crystal, space group, case, functional, remark, result
rhombohedral ScIn3GaN5, #160, -, PET-MAD-S 1.6 (machine-learned potential), -, lowest optical phonon at the zone centre (negative if imaginary) 54.46 cm⁻¹
rhombohedral HgZn4STe4, #160, "+1% [1-100] uniaxial strain, lateral dimensions fixed", r²SCAN50+SOC, -, calculated band gap 2.67 eV
cubic MnPb4, #229, -, DFT (PBEsol), without LO-TO splitting, top optical phonon 177 cm-1
orthorhombic ordered Ta0.25Nb0.75Mo, #47, -, HISS, without LO-TO splitting, top optical phonon 264 cm-1
trigonal RbMoTeO6, #149, under uniaxial strain of -0.5% in the [0001] direction, DFT (PBEsol), -, "density of states within about 0.2 eV of the Fermi level 0.193 states/eV per atom; energy relative to the unstrained cell 0.041 meV/atom; uniaxial stress, positive in tension -0.162 GPa"
tetragonal InB3As2Sb2, #115, -, r²SCAN+SOC, -, density of states within about 0.2 eV of the Fermi level 0.017 states/eV per atom
cubic RuPt3, #221, -, WC, -, density of states within about 0.4 eV of the Fermi level 1.414 states/eV per atom
orthorhombic Sr3Ga2SnGe, #44, -, BLYP, -, calculated band gap 0.00 eV
monoclinic InGa2N2As, #8, -, vdW-DF2, doubtful: it includes the strain energy of another functional's geometry, energy of mixing from In3N2As and Ga3N2As in the Imm2 structure -1.416 meV/atom
tetragonal Mg6In2N, #123, -, HSE06 hybrid DFT, -, volume 19.3 Å³/atom
rhombohedral CsAcSeTe, #160, -, DFT (PBEsol), -, elastic constant C33 44.88 GPa; elastic constant C44 16.69 GPa; Poisson's ratio (Hill average) 0.272; longitudinal speed of sound in a polycrystal 2.900 km/s; transverse speed of sound in a polycrystal 1.622 km/s; elastic Debye temperature 156.3 K
cubic SrMgIn2, #225, -, DFT (PBEsol), -, bulk modulus 37 GPa
rhombohedral Zn4S2SeTe, #160, -, MACE-MPA-0 (machine-learned potential), -, volume 19.0 Å³/atom
cubic YGaF6, #225, -, DD-r²SCANH, -, calculated band gap 13.13 eV
tetragonal ordered IrIn0.5Ga0.5, #123, -, HSE06 hybrid DFT, -, elastic constant C33 294.2 GPa; elastic constant C44 86.59 GPa; Poisson's ratio (Hill average) 0.328; longitudinal speed of sound in a polycrystal 4.654 km/s; transverse speed of sound in a polycrystal 2.353 km/s; elastic Debye temperature 317.0 K
trigonal GeGaAsSe, #156, -, rev-vdW-DF2, -, elastic constant C33 25.87 GPa; elastic constant C44 14.74 GPa; Poisson's ratio (Hill average) 0.228